Computed values

r2SCAN with HSE06 band edges gives the point defect N_O in Ba3(VO)2(PO4)4 (P-1, triclinic) (site 2i at 0.05 0.48 0.13, in equilibrium with the phases into which the crystal would decompose) an E_form at the VBM (q = +3) of 0.77 eV, an E_form at the VBM (q = +2) of 1.13 eV, an E_form at the VBM (q = +1) of 2.60 eV, an E_form at the VBM (q = 0) of 4.58 eV and an E_form at the VBM (q = -1) of 6.65 eV. r2SCAN predicts that As as a dilute alloying solute in ZrSiSe (P4/nmm, tetragonal) (remark: it replaces Se; with a chemical potential of -1.65 eV for the replaced atom) has a solution energy referenced to the solute's elemental chemical potential of -0.53 eV. r2SCAN with HSE06 band edges predicts that substitutional vanadium on the aluminum site in Al4CO4 (Cmc2_1, orthorhombic) (site 4a at 0 0.4 0.08) has an unpaired-electron count n_unp at a net charge of +2 of 0.00, an unpaired-electron count n_unp at a net charge of +1 of 1, an unpaired-electron count n_unp at a net charge of 0 of 2 and an unpaired-electron count n_unp at a net charge of -1 of 3. r2SCAN predicts that Y4ON3(210) (Pm-3m, cubic) (Y2N2-terminated, with Y2ON beneath) has a work function φ of 1.87 eV. r2SCAN with HSE06 band edges predicts that the point defect Va_P in Li4P2S6 (P-3m1, trigonal) (site 2d at 1/3 2/3 0.82, in the growth that favours it most) (remark: further charges may be stable) has an E_form at the VBM (q = +3) of 0.49 eV, an E_form at the VBM (q = +2) of 0.25 eV, an E_form at the VBM (q = +1) of -0.21 eV, an E_form at the VBM (q = 0) of 2.04 eV and an E_form at the VBM (q = -1) of 4.20 eV. r2SCAN with HSE06 band edges gives the point defect H_i in Sc4SeS5 (C2/m, monoclinic) (in the growth that favours it most) a ΔHf (EF = E_VBM + Eg/2) of 0.02 eV. r2SCAN gives Hf3NbO(110) (Pm-3m, cubic) (terminated by half a layer of Hf, with HfNbO beneath) a shift of the outer Hf atoms toward the vacuum, relative to the slab midplane of -0.47 Å. HSE06 predicts that a random solid solution of Ge(Se1−xSx)2 (x = 0.75) (Fdd2, orthorhombic) has a computed band gap with SOC of 3.03 eV. HSE06 predicts that the point defect Va_Li in ferroelectric LiTaO3 (R3c, rhombohedral) (remark: further charges may be stable) has a (+/2+) double donor level above the valence band of 0.81 eV, a (+/2+) double donor level below the conduction band of 4.59 eV, a (-/+) transition level above the valence band of 0.87 eV and a (-/+) transition level below the conduction band of 4.54 eV. r2SCAN with HSE06 band edges gives the point defect O_S in wurtzite ZnS (in the growth that favours it most) an E_form at the VBM (q = 0) of 0.63 eV, an E_form at the VBM (q = -1) of 4.18 eV and an E_form at the VBM (q = -2) of 7.81 eV. r2SCAN+rVV10 with HSE06 band edges gives the point defect Al_Mg in Mg3CdTe4 (P-4m2, tetragonal) (site 2f at 0.5 0.5 0.25, in the growth that favours it most) a ΔHf (EF = E_VBM + Eg/2) of 0.11 eV. r2SCAN predicts that MgGaN(100) (P4/nmm, tetragonal) (terminated by half a layer of MgGaN, with MgGaN beneath) has a half the trace of the surface stress tensor (tensile positive) of 0.5 N/m. r2SCAN with HSE06 band edges predicts that the point defect Va_Al in ZnAl10O16 (R3m, rhombohedral) (site 3a at 0 0 0.62) has an unpaired-electron count n_unp at a net charge of -2 of 1 and an unpaired-electron count n_unp at a net charge of -3 of 0.00. r2SCAN with HSE06 band edges predicts that the point defect Ga_La in Sr2LaGaO5 (Fmmm, orthorhombic) has a ZPL (h⁺ capture at q = -2) of 2.65 eV, a reorganisation energy λ for hole capture by a centre of charge -2 of 1.30 eV, an average vibrational quantum for hole capture by a center of charge -2 of 45 meV, a HR factor S, lower limit (h⁺ capture, charge state -2) of 28.9, a ΔEb (classical, nonradiative hole capture, q = -2) of 0.35 eV and a luminescence peak if a centre of charge -2 captures a hole radiatively of 1.35 eV. Experiment gives Cu3AsS4 (phase not stated) a formation enthalpy of -172.2 kJ/mol (298 K, EMF). r2SCAN gives Cu3AsS4 (I-42m, tetragonal) an E_f of -0.28 eV atom⁻¹. r2SCAN+rVV10 with HSE06 band edges gives the point defect Cl_O in C6H12O2 (P-1, triclinic) (site 2i at 0.37 0.2 0.49) a (0/+) donor level above the valence band of 2.81 eV, a (0/+) donor level below the conduction band of 4.32 eV, a (-/0) acceptor level above the valence band of 5.46 eV and a (-/0) acceptor level below the conduction band of 1.66 eV.